r²SCAN predicts that LiAlGeO4 in Imma has a formation energy from the elements of -2.50 eV per atom.